Calculated properties

- Rb3Ca2Mo2O8(AsO4) [C2/c], temperature: 300, mass of: Rb, mass: 144.0: Boltzmann equation in the hybrid HSE06, with Rb's mass set to 144 share of the lattice thermal conductivity that is tunnelling between modes at 300 K by the Boltzmann equation in HSE06, with one element's mass changed 44.46 %, share of the heat-carrying phonons' scattering that is by four-phonon collisions at 300 K by the Boltzmann equation in HSE06, with one element's mass changed 27.4 %, free path beyond which half of the heat is carried at 300 K by the Boltzmann equation in HSE06, with one element's mass changed 4.1 nm, lattice thermal conductivity along a at 300 K by the Boltzmann equation in HSE06, with one element's mass changed 0.77 W/(m K), lattice thermal conductivity along b at 300 K by the Boltzmann equation in HSE06, with one element's mass changed 0.58 W/(m K), lattice thermal conductivity along c at 300 K by the Boltzmann equation in HSE06, with one element's mass changed 0.77 W/(m K)
- calcite-type gallium borate [R-3c], temperature: 300, mass of: Ga, mass: 15.0: Boltzmann equation in the hybrid HSE06, with Ga's mass set to 15 share of the lattice thermal conductivity that is tunnelling between modes at 300 K by the Boltzmann equation in HSE06, with one element's mass changed 1.51 %, share of the heat-carrying phonons' scattering that is by four-phonon collisions at 300 K by the Boltzmann equation in HSE06, with one element's mass changed 3.8 %, free path beyond which half of the heat is carried at 300 K by the Boltzmann equation in HSE06, with one element's mass changed 30.6 nm, lattice thermal conductivity along a at 300 K by the Boltzmann equation in HSE06, with one element's mass changed 30.53 W/(m K), lattice thermal conductivity along b at 300 K by the Boltzmann equation in HSE06, with one element's mass changed 30.53 W/(m K), lattice thermal conductivity along c at 300 K by the Boltzmann equation in HSE06, with one element's mass changed 33.37 W/(m K)
- Na2PtO2 [Immm], temperature: 300, mass of: Na, mass: 85.5: Boltzmann equation in the hybrid HSE06, with Na's mass set to 85.5 share of the lattice thermal conductivity that is tunnelling between modes at 300 K by the Boltzmann equation in HSE06, with one element's mass changed 1.08 %, share of the heat-carrying phonons' scattering that is by four-phonon collisions at 300 K by the Boltzmann equation in HSE06, with one element's mass changed 21.0 %, free path beyond which half of the heat is carried at 300 K by the Boltzmann equation in HSE06, with one element's mass changed 24.7 nm, lattice thermal conductivity along a at 300 K by the Boltzmann equation in HSE06, with one element's mass changed 5.61 W/(m K), lattice thermal conductivity along b at 300 K by the Boltzmann equation in HSE06, with one element's mass changed 24.13 W/(m K), lattice thermal conductivity along c at 300 K by the Boltzmann equation in HSE06, with one element's mass changed 5.50 W/(m K)
- Zn4SeS3 [R3m], temperature: 300, mass of: Se, mass: 32.1: Boltzmann equation in the hybrid HSE06, with Se's mass set to 32.1 share of the lattice thermal conductivity that is tunnelling between modes at 300 K by the Boltzmann equation in HSE06, with one element's mass changed 1.00 %, share of the heat-carrying phonons' scattering that is by four-phonon collisions at 300 K by the Boltzmann equation in HSE06, with one element's mass changed 20.0 %, free path beyond which half of the heat is carried at 300 K by the Boltzmann equation in HSE06, with one element's mass changed 293.4 nm, lattice thermal conductivity along a at 300 K by the Boltzmann equation in HSE06, with one element's mass changed 28.15 W/(m K), lattice thermal conductivity along b at 300 K by the Boltzmann equation in HSE06, with one element's mass changed 28.15 W/(m K), lattice thermal conductivity along c at 300 K by the Boltzmann equation in HSE06, with one element's mass changed 27.29 W/(m K)
- SnGe2N2 [Cmc21], temperature: 300, mass of: Ge, mass: 28.1: Boltzmann equation in the hybrid HSE06, with Ge's mass set to 28.1 share of the lattice thermal conductivity that is tunnelling between modes at 300 K by the Boltzmann equation in HSE06, with one element's mass changed 0.00 %, share of the heat-carrying phonons' scattering that is by four-phonon collisions at 300 K by the Boltzmann equation in HSE06, with one element's mass changed 5.0 %, free path beyond which half of the heat is carried at 300 K by the Boltzmann equation in HSE06, with one element's mass changed 312.5 nm, lattice thermal conductivity along a at 300 K by the Boltzmann equation in HSE06, with one element's mass changed 22.23 W/(m K), lattice thermal conductivity along b at 300 K by the Boltzmann equation in HSE06, with one element's mass changed 25.64 W/(m K), lattice thermal conductivity along c at 300 K by the Boltzmann equation in HSE06, with one element's mass changed 37.89 W/(m K)
- Co3AlO6 [R3], temperature: 300, mass of: Co, mass: 27.0: Boltzmann equation in the hybrid HSE06, with Co's mass set to 27 share of the lattice thermal conductivity that is tunnelling between modes at 300 K by the Boltzmann equation in HSE06, with one element's mass changed 0.23 %, share of the heat-carrying phonons' scattering that is by four-phonon collisions at 300 K by the Boltzmann equation in HSE06, with one element's mass changed 1.7 %, free path beyond which half of the heat is carried at 300 K by the Boltzmann equation in HSE06, with one element's mass changed 104.8 nm, lattice thermal conductivity along a at 300 K by the Boltzmann equation in HSE06, with one element's mass changed 74.07 W/(m K), lattice thermal conductivity along b at 300 K by the Boltzmann equation in HSE06, with one element's mass changed 74.07 W/(m K), lattice thermal conductivity along c at 300 K by the Boltzmann equation in HSE06, with one element's mass changed 85.59 W/(m K)
- GaAlP2 [P-4m2], temperature: 300, mass of: Al, mass: 69.7: Boltzmann equation in the hybrid HSE06, with Al's mass set to 69.7 share of the lattice thermal conductivity that is tunnelling between modes at 300 K by the Boltzmann equation in HSE06, with one element's mass changed 0.00 %, share of the heat-carrying phonons' scattering that is by four-phonon collisions at 300 K by the Boltzmann equation in HSE06, with one element's mass changed 17.0 %, free path beyond which half of the heat is carried at 300 K by the Boltzmann equation in HSE06, with one element's mass changed 898.1 nm, lattice thermal conductivity along a at 300 K by the Boltzmann equation in HSE06, with one element's mass changed 111.24 W/(m K), lattice thermal conductivity along b at 300 K by the Boltzmann equation in HSE06, with one element's mass changed 111.24 W/(m K), lattice thermal conductivity along c at 300 K by the Boltzmann equation in HSE06, with one element's mass changed 109.64 W/(m K)
- Be5Si2N6 [C222], temperature: 300, mass of: Be, mass: 87.6: Boltzmann equation in the hybrid HSE06, with Be's mass set to 87.6 share of the lattice thermal conductivity that is tunnelling between modes at 300 K by the Boltzmann equation in HSE06, with one element's mass changed 0.40 %, share of the heat-carrying phonons' scattering that is by four-phonon collisions at 300 K by the Boltzmann equation in HSE06, with one element's mass changed 3.2 %, free path beyond which half of the heat is carried at 300 K by the Boltzmann equation in HSE06, with one element's mass changed 297.9 nm, lattice thermal conductivity along a at 300 K by the Boltzmann equation in HSE06, with one element's mass changed 49.38 W/(m K), lattice thermal conductivity along b at 300 K by the Boltzmann equation in HSE06, with one element's mass changed 45.71 W/(m K), lattice thermal conductivity along c at 300 K by the Boltzmann equation in HSE06, with one element's mass changed 50.24 W/(m K)
- Be2SeS [P-4m2], temperature: 300, grain: 20, mass of: S, mass: 79.0: Boltzmann equation in the hybrid HSE06, with S's mass set to 79 share of the lattice thermal conductivity that is tunnelling between modes at 300 K by the Boltzmann equation in HSE06, with one element's mass changed 0.05 %, share of the heat-carrying phonons' scattering that is by four-phonon collisions at 300 K by the Boltzmann equation in HSE06, with one element's mass changed 8.3 %, free path beyond which half of the heat is carried at 300 K by the Boltzmann equation in HSE06, with one element's mass changed 135.2 nm, lattice thermal conductivity along a at 300 K by the Boltzmann equation in HSE06, with one element's mass changed 119.69 W/(m K), lattice thermal conductivity along b at 300 K by the Boltzmann equation in HSE06, with one element's mass changed 119.69 W/(m K), lattice thermal conductivity along c at 300 K by the Boltzmann equation in HSE06, with one element's mass changed 113.25 W/(m K)
- MgBe2N2 [P-3m1], temperature: 300, grain: 20, mass of: Mg, mass: 11.5: Boltzmann equation in the hybrid HSE06, with Mg's mass set to 11.5 share of the lattice thermal conductivity that is tunnelling between modes at 300 K by the Boltzmann equation in HSE06, with one element's mass changed 0.50 %, share of the heat-carrying phonons' scattering that is by four-phonon collisions at 300 K by the Boltzmann equation in HSE06, with one element's mass changed 5.5 %, free path beyond which half of the heat is carried at 300 K by the Boltzmann equation in HSE06, with one element's mass changed 39.8 nm, lattice thermal conductivity along a at 300 K by the Boltzmann equation in HSE06, with one element's mass changed 71.96 W/(m K), lattice thermal conductivity along b at 300 K by the Boltzmann equation in HSE06, with one element's mass changed 71.96 W/(m K), lattice thermal conductivity along c at 300 K by the Boltzmann equation in HSE06, with one element's mass changed 40.77 W/(m K)
- BeCo2O4 [Fd-3m], temperature: 300, mass of: Be, mass: 24.3: Boltzmann equation in the hybrid HSE06, with Be's mass set to 24.3 share of the lattice thermal conductivity that is tunnelling between modes at 300 K by the Boltzmann equation in HSE06, with one element's mass changed 0.84 %, share of the heat-carrying phonons' scattering that is by four-phonon collisions at 300 K by the Boltzmann equation in HSE06, with one element's mass changed 2.1 %, free path beyond which half of the heat is carried at 300 K by the Boltzmann equation in HSE06, with one element's mass changed 155.4 nm, lattice thermal conductivity along a at 300 K by the Boltzmann equation in HSE06, with one element's mass changed 64.23 W/(m K), lattice thermal conductivity along b at 300 K by the Boltzmann equation in HSE06, with one element's mass changed 64.23 W/(m K), lattice thermal conductivity along c at 300 K by the Boltzmann equation in HSE06, with one element's mass changed 64.23 W/(m K)